Computed values

| compound | space group | method | average plasma frequency (r2SCAN) [eV] |
|---|---|---|---|
| In3Se4 | R-3m | r2SCAN, from the Fermi surface | 3.35 |
| Au4Sb3 | R-3m | r2SCAN, from the Fermi surface | 8.04 |
| Sn3Se4 | R-3m | r2SCAN, from the Fermi surface | 3.04 |
| TiCu2 | P6/mmm | r2SCAN, from the Fermi surface | 5.19 |
| La4Te3I2 | P-3m1 | r2SCAN, from the Fermi surface | 2.88 |
| Ag2Ti | P6/mmm | r2SCAN, from the Fermi surface | 4.77 |
| SbTe2 | P-3m1 | r2SCAN, from the Fermi surface | 7.33 |
| Sc4Te3I2 | P-3m1 | r2SCAN, from the Fermi surface | 3.19 |